First-principles data

Mg4NiBi in Immm by r2SCAN meta-GGA -> states at Fermi level with spin-orbit coupling 0.42 per eV per atom